Calculated properties

| crystal | space group | theory | longitudinal speed of sound in a polycrystal [km/s] | transverse speed of sound in a polycrystal [km/s] | elastic Debye temperature [K] |
|---|---|---|---|---|---|
| BeHg3S4 | P-43m | DFT-PBEsol | 3.761 | 1.815 | 216.5 |
| Na2Tl2Se5S | Cm | DFT-PBEsol | 2.406 | 1.357 | 150.9 |